DFT results

Formula & Symmetry & Case & Functional & Remark & Result \\
\hline
Ni4Si3Ge & Pm & - & DFT-PBE & - & formation energy -0.4 eV per atom \\
FeNiSeTe & P3m1 & superlattice period 1 + 1 & DFT-PBE & - & density of states within about 0.4 eV of the Fermi level 1.113 states/eV per atom; spin polarisation near the Fermi level -42.29 %; largest spin moment on one atom 2.358 μB \\
CdNiS2 & P3m1 & - & DFT (LDA) & doubtful: it relaxed to a cell whose proportions differ from the given one's by over 8% & density of states within about 0.4 eV of the Fermi level 0.805 states/eV per atom; largest spin moment on one atom 0.000 μB \\
Ga$_3$AlN$_2$SbP & Cm & superlattice period 1 + 1 & DFT-PBEsol & - & density 5.016 g/cm³; mean distance to the nearest neighbour 2.066 Å; lattice constant a 13.18 Å; lattice constant b 3.405 Å; lattice constant c 6.393 Å; β of the conventional cell 105.9 ° \\
NbWGeSi$_3$ & Cm & - & DFT-r2SCAN & - & density of states within about 0.4 eV of the Fermi level 0.244 states/eV per atom \\
HfScN$_2$ & P4/mmm & superlattice period 1 + 1 & DFT (LDA) & - & volume 11 Å³ per atom \\
NaLiAs$_2$Se$_4$ & Cm & superlattice period 1 + 1 & HSE06@PBE & - & theoretical band gap 0.9 eV \\
SiSe2 & I-42d & - & PW91 & doubtful & hole mass (harmonic mean over directions) 0.491 m_e \\